Calculations on ZnPb3 (Pm-3m) with DFT (r2SCAN) (remark: doubtful: it includes the strain energy of another functional's geometry) yield an alloy formation energy referenced to the Fm-3m phases of lead and zinc of 163.2 meV atom⁻¹.